Simulation summary

1. La₂CrGa₆ (space group Fm3̄m), neutral Ga_Cr center, 36-atom simulation cell: HSE06 (remark: not the ground state; doubtful) net spin moment of the cell 7.466 μB
2. CaY₂O₂ (space group I4/mmm): MACE-MPA-0 (machine-learned potential) (remark: doubtful: it relaxed to a cell whose proportions differ from the given one's by over 8%) formation energy -2.40 eV/atom
3. Y₂ScIn₃Se₆ (space group C2/m): HISS theoretical smallest direct gap 1.674 eV, hole mass (harmonic mean over directions) 0.219 m_e
4. Sc₄Au₃Sn(101̄0) surface (space group R3̄m), 5.6 Å thin film: HSE06 work function 3.83 eV
5. CaZnCdTeO₆ (space group R3): r2SCAN mean electron effective mass 0.32 m_e
6. Mg₄AgIn₅, (110)-oriented slab, around 9 Å in thickness: HISS work function 4.08 eV
7. beta-Ba₂TiO₄: r2SCAN formation energy -3.33 eV/atom; vs measured: formation enthalpy = -2233.4 kJ/mol, or -3.3068 eV/atom (monoclinic, 298 K)
8. ordered Cd₀.₂₅Hg₀.₅Zn₀.₂₅S (space group I4̄2m): SevenNet-0 (machine-learned potential) (remark: without LO-TO splitting) highest zone-center phonon frequency 274 cm-1
9. Zr₂Ni₂GaSb (space group I4̄2d): SevenNet-l3i5 (machine-learned potential) volume 18.7 Å³/atom
10. CoNi₅ (space group Cmmm): SevenNet-0 (machine-learned potential) lowest optical phonon at the zone centre (negative if imaginary) 178.8 cm⁻¹
11. La2Ir5Ni5 (space group Pmmm): r2SCAN lattice constant a 4.023 Å, lattice constant b 5.271 Å, lattice constant c 8.945 Å
12. La₃Au₈Al₃ (space group P1̄), neutral V_Au center (site 1 of 4), 28 atoms per supercell, pure elements as reference: WC (remark: doubtful: it includes the strain energy of another functional's geometry) formation energy 1.34 eV